Simulation summary

At the HSE06 level, Zr on Hf's site next to interstitial O in monoclinic HfO2 (P21/c) (charge +1, spin 1/2, about C1 symmetry, nucleus: Hf with 7 O at 2.05 to 2.26 Å, 3.22 Å from the atom with the most spin) (remark: this charge is never the stable one; the isotropic part lacks core polarization) shows a ¹⁷⁷Hf principal hyperfine coupling constant (smallest in magnitude) of -4.74 MHz, a principal component of A(¹⁷⁷Hf) with the second-largest magnitude of -5.62 MHz and a ¹⁷⁷Hf HFC principal value A$_{ii}$ (greatest in magnitude) of -6.07 MHz.